Calculated properties

MACE-MPA-0 (machine-learned potential) gives Mn3Ru2CoAs3 [Amm2] a formation energy of -0.22 eV per atom.

HSE06 predicts that a (001) slab of LaBrI2 [P21/m, no. 11] (t_film = 7.5 Å) has an IP of 7.17 eV.

LDA gives cubic Al3Ti a DOS within ~0.4 eV of E_F of 0.553 states/eV per atom.

LDA gives Cd replacing Al in AlFe2Ti [P4/mmm, no. 123] (x_Cd = 25%) (remark: doubtful: the average over energy may be far from the value at the Fermi level itself, and can even change the other way) a spin polarisation of the electronic states near the Fermi level of -45.89 %.

HSE06 gives a (111) slab of L1₂-ordered AgPd3 (t_film = 4.5 Å) a computed VBM–CBM gap of 0.00 eV.

r2SCAN predicts that As replacing Ge in InPd7Ge2 [Fmmm, no. 69] (substituted fraction x = 1/6) has an a-axis length of 5.707 angstrom, a unit-cell parameter b of 5.710 angstrom, a lattice parameter c of 19.90 angstrom, an average nearest-neighbor distance at the 8-coordinate dopant site of 2.507 angstrom and a per-atom volume change ΔV/V_0 of 0.187 %.

r2SCAN gives a (110) slab of ZnRhIrSi [F-43m, no. 216] (t_film = 10.4 Å) a surface energy γ of 1.30 J/m².

PBEsol gives a (100) slab of Zn3Be2SSe4 [I-4m2, no. 119] (t_film = 3.8 Å) a surface energy γ of 0.36 J/m².

r2SCAN+D3(BJ) predicts that N replacing C (site 2 of 3) in Al2VTi4C3 [R3m, no. 160] (substituted fraction x = 1/12) has a DOS within ~0.4 eV of E_F of 0.381 states/eV per atom.

PET-OMAD-S (machine-learned potential) predicts that GaNb4C2P [P-6m2, no. 187] has a lowest ω_opt(Γ) (< 0 if imaginary) of 101.2 1/cm.

MGGAC predicts that AlLiKCsH6 [F-43m, no. 216] has a CBM effective mass of 0.48 m_e.

PBEsol+DMFT gives a (001) film of ZrCr2S4 (slab thickness of about 11 Å, indexed in the ordered cell, S atoms nearest the surface replaced with Te) a computed VBM–CBM gap of 0.00 eV.

MS-PBEl gives a (11-20) slab of BiMgBaH [P3m1, no. 156] (t_film = 12.0 Å) (remark: doubtful: it includes the strain energy of another functional's geometry) a surface energy γ of 0.51 J/m².

PBEsol predicts that NbTi5 [Amm2, no. 38] has an average volume per atom of 16.8 A^3/atom.

HISS predicts that Ru replacing Fe in Fe2Si3 [P-3m1, no. 164] (substituted fraction x = 1/18) has a DOS within ~0.4 eV of E_F of 0.357 states/eV per atom.

HSE12 predicts that a (10-10) slab of CdPb2Se3 [P-3m1, no. 164] (t_film = 14.6 Å) has a computed direct band gap of 1.685 eV.